Simulation summary

We ran DFT-r2SCAN on oxygen vacancy with 2 incorporated hydrogen atoms near the interface of amorphous La2O3 on amorphous SiO2 (at a depth of 1.6 Å in amorphous SiO2 from interface 1) (remark: one site in one model; shallow levels aren't counted; the passivant doesn't stay bonded at the defect; the defect moves or rebonds away from this site; its depth differs with its charge) and found that its energetically favored charge state with the Fermi level at the top of the valence band of amorphous La2O3 is 4 e and its stable charge state at the CBM of amorphous La2O3 is 0.00 e.